Computed values

Compound & Space group & System & Method & Remark & Result \\
\hline
ZrTi4Pt3Si8 & Pm & Pd substituting for Pt (site 2 of 3), 1 in 6 & DFT (LDA) & doubtful: it includes the strain energy of another functional's geometry & substitution energy 0.2 eV \\
ordered MoP₁.₅As₀.₅(010) surface & Cm & 4.7 Å film & DFT-HSE06 & - & density of states within about 0.2 eV of the Fermi level 0.450 states/eV per atom \\
Hf3S4Te2 & C2/m & sheet, 1 layer & r²SCAN+D3(BJ) & - & cleavage energy 0.3 J/m2 \\
Al₇Ta₆(101̄1) surface & R3̄m & 13.1 Å film & DFT-HSE06 & - & computed band gap 0.0 eV \\
GeMgP₂ & I4̄2d & As_{Ge}, 1 in 8 & r²SCAN+rVV10 & - & substitution energy 1.5 eV \\
Co₄Ni(010) surface & Immm & 5.2 Å film & DFT-r2SCAN & - & density of states within about 0.2 eV of the Fermi level 0.875 states/eV per atom; spin polarisation near the Fermi level -65.78 %; largest spin moment on one atom 2.014 μB \\
ordered ScSe₀.₅S₀.₅ & R3m & - & DFT-r2SCAN & - & energy of formation -2.0 eV/atom \\
Al₄CoPt₂(0001) surface & R3̄m & 20.3 Å film & PET-MAD-S 1.6 (machine-learned potential) & - & surface energy 1.5 J/m2 \\
CaCuLaSe₂Te & Cmcm & V_{Ca}⁰, 36-atom cell, from the pure elements & DFT-PBEsol & - & defect formation energy 4.7 eV \\
AlNi₄ZnZr₂(101̄0) surface & P3̄m1 & 14.1 Å film & MS-B86bl & - & work function 3.6 eV \\
C₂N₃Nb₅Ta₅ & P3m1 & Ge_{C} (site 1 of 2), 25% Ge & DFT-r2SCAN & - & lattice constant a 3.113 Å; lattice constant c 25.15 Å; mean distance from the doped site to its 6 nearest neighbours 2.710 Å; change in volume per atom 2.814 % \\
P₂ScTi₂Zr & I4mm & V_{Ti}⁰, 30-atom cell, from the pure elements & DFT-PBEsol & - & defect formation energy 1.5 eV \\